We ran r2SCAN on MnCoRhGe (F-43m, no. 216) and found that its highest phonon frequency is 279 cm-1, its mean phonon frequency is 192 cm-1, its Debye temperature of the mean phonon frequency is 368 K, its widest phonon gap is 27 cm-1, its zero point energy is 35.6 meV/atom and its isochoric specific heat at 298 K is 0.320 J/(g K).
We ran r2SCAN on Sr2P2TeO9 (P-1) and found that its highest phonon frequency is 1189 cm-1, its highest longitudinal phonon frequency at gamma is 1179 cm-1, its mean phonon frequency is 432 cm-1, its Debye temperature of the mean phonon frequency is 830 K, its widest phonon gap is 168 cm-1 and its zero point energy is 80.4 meV/atom.
When Ba2MnAlS5 (Cmc2_1, no. 36) is calculated with r2SCAN+rVV10 (remark: has imaginary modes; may be too low, without LO-TO splitting), the highest phonon frequency is 497 cm-1.
We ran r2SCAN on La4N2S3 (Pnnm, no. 58) and found that its highest phonon frequency is 537 cm-1, its highest longitudinal phonon frequency at gamma is 535 cm-1, its mean phonon frequency is 210 cm-1, its Debye temperature of the mean phonon frequency is 404 K, its widest phonon gap is 0 cm-1 and its zero point energy is 39.1 meV/atom.